an isolated pair of neutral B and Pb atoms, lowest electronic state found
functional: scalar-relativistic r2SCAN
E(next) − E(lowest) for the electron configurations found at R = 1.6 Å: 0.67 eV
E(next) − E(lowest) for the electron configurations found at R = 1.8 Å: 0.17 eV
E(next) − E(lowest) for the electron configurations found at R = 2 Å: 0.75 eV

pair of neutral C and Sc atoms in vacuum, most stable electronic state found
functional: scalar-relativistic r2SCAN
E(next) − E(lowest) for the electron configurations found at R = 0.15 Å: 0.10 eV
E(next) − E(lowest) for the electron configurations found at R = 0.2 Å: 0.06 eV
E(next) − E(lowest) for the electron configurations found at R = 0.25 Å: 0.01 eV
E(next) − E(lowest) for the electron configurations found at R = 0.3 Å: 0.32 eV
E(next) − E(lowest) for the electron configurations found at R = 0.6 Å: 0.09 eV
E(next) − E(lowest) for the electron configurations found at R = 0.7 Å: 0.56 eV

an isolated pair of neutral Sc and Pb atoms, lowest electronic state found
functional: scalar-relativistic r2SCAN
E(next) − E(lowest) for the electron configurations found at R = 0.35 Å: 0.85 eV
E(next) − E(lowest) for the electron configurations found at R = 0.4 Å: 0.42 eV
E(next) − E(lowest) for the electron configurations found at R = 0.45 Å: 0.04 eV
E(next) − E(lowest) for the electron configurations found at R = 0.5 Å: 0.02 eV
E(next) − E(lowest) for the electron configurations found at R = 0.6 Å: 0.58 eV
E(next) − E(lowest) for the electron configurations found at R = 0.7 Å: 0.43 eV

pair of neutral N and Ar atoms in vacuum, most stable electronic state found
functional: scalar-relativistic r2SCAN
E(next) − E(lowest) for the electron configurations found at R = 1.8 Å: 0.01 eV

pair of neutral O and Mn atoms in vacuum, most stable electronic state found
functional: scalar-relativistic r2SCAN
E(next) − E(lowest) for the electron configurations found at R = 0.125 Å: 0.71 eV
E(next) − E(lowest) for the electron configurations found at R = 0.15 Å: 0.50 eV
E(next) − E(lowest) for the electron configurations found at R = 0.2 Å: 0.39 eV
E(next) − E(lowest) for the electron configurations found at R = 0.25 Å: 0.77 eV
E(next) − E(lowest) for the electron configurations found at R = 0.3 Å: 0.59 eV
E(next) − E(lowest) for the electron configurations found at R = 0.35 Å: 0.25 eV

an isolated pair of neutral Cd and Xe atoms, lowest electronic state found
functional: scalar-relativistic r2SCAN
E(next) − E(lowest) for the electron configurations found at R = 0.5 Å: 0.86 eV
E(next) − E(lowest) for the electron configurations found at R = 0.6 Å: 0.18 eV
E(next) − E(lowest) for the electron configurations found at R = 0.7 Å: 0.78 eV
E(next) − E(lowest) for the electron configurations found at R = 0.8 Å: 0.01 eV
E(next) − E(lowest) for the electron configurations found at R = 0.9 Å: 0.49 eV

pair of neutral He and V atoms in vacuum, most stable electronic state found
functional: scalar-relativistic r2SCAN
E(next) − E(lowest) for the electron configurations found at R = 0.9 Å: 0.26 eV
E(next) − E(lowest) for the electron configurations found at R = 1 Å: 0.01 eV
E(next) − E(lowest) for the electron configurations found at R = 1.1 Å: 0.19 eV
E(next) − E(lowest) for the electron configurations found at R = 1.2 Å: 0.34 eV
E(next) − E(lowest) for the electron configurations found at R = 1.3 Å: 0.46 eV
E(next) − E(lowest) for the electron configurations found at R = 1.4 Å: 0.54 eV

an isolated pair of neutral Cd and Pt atoms, lowest electronic state found
functional: scalar-relativistic r2SCAN
E(next) − E(lowest) for the electron configurations found at R = 2 Å: 0.84 eV
E(next) − E(lowest) for the electron configurations found at R = 2.2 Å: 0.42 eV
E(next) − E(lowest) for the electron configurations found at R = 2.4 Å: 0.11 eV

pair of neutral Sc and In atoms in vacuum, most stable electronic state found
functional: scalar-relativistic r2SCAN
E(next) − E(lowest) for the electron configurations found at R = 1 Å: 0.88 eV
E(next) − E(lowest) for the electron configurations found at R = 1.1 Å: 0.72 eV
E(next) − E(lowest) for the electron configurations found at R = 1.2 Å: 0.36 eV
E(next) − E(lowest) for the electron configurations found at R = 1.3 Å: 0.14 eV
E(next) − E(lowest) for the electron configurations found at R = 1.4 Å: 0.17 eV
E(next) − E(lowest) for the electron configurations found at R = 1.5 Å: 0.10 eV

pair of neutral H and Re atoms in vacuum, most stable electronic state found
functional: scalar-relativistic r2SCAN
E(next) − E(lowest) for the electron configurations found at R = 0.07 Å: 0.18 eV
E(next) − E(lowest) for the electron configurations found at R = 0.1 Å: 0.18 eV
E(next) − E(lowest) for the electron configurations found at R = 0.125 Å: 0.22 eV
E(next) − E(lowest) for the electron configurations found at R = 0.15 Å: 0.29 eV
E(next) − E(lowest) for the electron configurations found at R = 0.2 Å: 0.41 eV
E(next) − E(lowest) for the electron configurations found at R = 0.25 Å: 0.48 eV

pair of neutral N and Cu atoms in vacuum, most stable electronic state found
functional: scalar-relativistic r2SCAN
E(next) − E(lowest) for the electron configurations found at R = 0.4 Å: 0.39 eV
E(next) − E(lowest) for the electron configurations found at R = 0.5 Å: 0.84 eV
E(next) − E(lowest) for the electron configurations found at R = 0.6 Å: 0.39 eV
E(next) − E(lowest) for the electron configurations found at R = 0.7 Å: 0.01 eV
E(next) − E(lowest) for the electron configurations found at R = 0.8 Å: 0.16 eV
E(next) − E(lowest) for the electron configurations found at R = 0.9 Å: 0.08 eV

pair of neutral Ba and Tl atoms in vacuum, most stable electronic state found
functional: scalar-relativistic r2SCAN
E(next) − E(lowest) for the electron configurations found at R = 2.4 Å: 0.32 eV
E(next) − E(lowest) for the electron configurations found at R = 2.6 Å: 0.65 eV
E(next) − E(lowest) for the electron configurations found at R = 2.8 Å: 0.77 eV

pair of neutral I and Pt atoms in vacuum, most stable electronic state found
functional: scalar-relativistic r2SCAN
E(next) − E(lowest) for the electron configurations found at R = 1.2 Å: 0.94 eV
E(next) − E(lowest) for the electron configurations found at R = 1.3 Å: 0.81 eV
E(next) − E(lowest) for the electron configurations found at R = 2.2 Å: 0.55 eV

pair of neutral Se and Rb atoms in vacuum, most stable electronic state found
functional: scalar-relativistic r2SCAN
E(next) − E(lowest) for the electron configurations found at R = 2.4 Å: 0.66 eV

pair of neutral Sc and W atoms in vacuum, most stable electronic state found
functional: scalar-relativistic r2SCAN
E(next) − E(lowest) for the electron configurations found at R = 1.8 Å: 0.59 eV
E(next) − E(lowest) for the electron configurations found at R = 2 Å: 0.63 eV

an isolated pair of neutral He and Pb atoms, lowest electronic state found
functional: scalar-relativistic r2SCAN
E(next) − E(lowest) for the electron configurations found at R = 2.4 Å: 0.59 eV
E(next) − E(lowest) for the electron configurations found at R = 2.6 Å: 0.39 eV

pair of neutral Sr and I atoms in vacuum, most stable electronic state found
functional: scalar-relativistic r2SCAN
E(next) − E(lowest) for the electron configurations found at R = 1.1 Å: 0.01 eV
E(next) − E(lowest) for the electron configurations found at R = 1.2 Å: 0.86 eV
E(next) − E(lowest) for the electron configurations found at R = 1.3 Å: 0.94 eV
E(next) − E(lowest) for the electron configurations found at R = 1.4 Å: 0.15 eV
E(next) − E(lowest) for the electron configurations found at R = 1.5 Å: 0.32 eV
E(next) − E(lowest) for the electron configurations found at R = 1.6 Å: 0.36 eV

an isolated pair of neutral Fe and Os atoms, lowest electronic state found
functional: scalar-relativistic r2SCAN
E(next) − E(lowest) for the electron configurations found at R = 0.3 Å: 0.02 eV
E(next) − E(lowest) for the electron configurations found at R = 0.35 Å: 0.16 eV
E(next) − E(lowest) for the electron configurations found at R = 0.45 Å: 0.40 eV
E(next) − E(lowest) for the electron configurations found at R = 0.5 Å: 0.24 eV
E(next) − E(lowest) for the electron configurations found at R = 0.6 Å: 0.37 eV
E(next) − E(lowest) for the electron configurations found at R = 0.7 Å: 0.83 eV

pair of neutral Nb and Mo atoms in vacuum, most stable electronic state found
functional: scalar-relativistic r2SCAN
E(next) − E(lowest) for the electron configurations found at R = 0.3 Å: 0.73 eV
E(next) − E(lowest) for the electron configurations found at R = 0.4 Å: 0.75 eV
E(next) − E(lowest) for the electron configurations found at R = 0.45 Å: 0.04 eV
E(next) − E(lowest) for the electron configurations found at R = 0.5 Å: 0.63 eV
E(next) − E(lowest) for the electron configurations found at R = 0.6 Å: 0.54 eV
E(next) − E(lowest) for the electron configurations found at R = 0.7 Å: 0.49 eV

an isolated pair of neutral Ge and Rb atoms, lowest electronic state found
functional: scalar-relativistic r2SCAN
E(next) − E(lowest) for the electron configurations found at R = 0.8 Å: 0.36 eV
E(next) − E(lowest) for the electron configurations found at R = 0.9 Å: 0.82 eV
E(next) − E(lowest) for the electron configurations found at R = 2 Å: 0.63 eV
E(next) − E(lowest) for the electron configurations found at R = 2.2 Å: 0.01 eV
E(next) − E(lowest) for the electron configurations found at R = 2.4 Å: 0.58 eV

pair of neutral Si and Hg atoms in vacuum, most stable electronic state found
functional: scalar-relativistic r2SCAN
E(next) − E(lowest) for the electron configurations found at R = 0.9 Å: 0.96 eV
E(next) − E(lowest) for the electron configurations found at R = 1 Å: 0.45 eV
E(next) − E(lowest) for the electron configurations found at R = 2.4 Å: 0.90 eV

an isolated pair of neutral Be and Ta atoms, lowest electronic state found
functional: scalar-relativistic r2SCAN
E(next) − E(lowest) for the electron configurations found at R = 1.2 Å: 0.54 eV
E(next) − E(lowest) for the electron configurations found at R = 1.3 Å: 0.19 eV
E(next) − E(lowest) for the electron configurations found at R = 1.4 Å: 0.10 eV
E(next) − E(lowest) for the electron configurations found at R = 1.5 Å: 0.24 eV
E(next) − E(lowest) for the electron configurations found at R = 1.6 Å: 0.11 eV
E(next) − E(lowest) for the electron configurations found at R = 1.8 Å: 0.05 eV

pair of neutral Na and In atoms in vacuum, most stable electronic state found
functional: scalar-relativistic r2SCAN
E(next) − E(lowest) for the electron configurations found at R = 2.2 Å: 0.32 eV
E(next) − E(lowest) for the electron configurations found at R = 2.4 Å: 0.39 eV
E(next) − E(lowest) for the electron configurations found at R = 2.6 Å: 0.22 eV

pair of neutral B and Sr atoms in vacuum, most stable electronic state found
functional: scalar-relativistic r2SCAN
E(next) − E(lowest) for the electron configurations found at R = 0.125 Å: 0.14 eV
E(next) − E(lowest) for the electron configurations found at R = 0.15 Å: 0.21 eV
E(next) − E(lowest) for the electron configurations found at R = 0.2 Å: 0.11 eV
E(next) − E(lowest) for the electron configurations found at R = 0.25 Å: 0.16 eV
E(next) − E(lowest) for the electron configurations found at R = 0.3 Å: 0.87 eV
E(next) − E(lowest) for the electron configurations found at R = 0.6 Å: 0.88 eV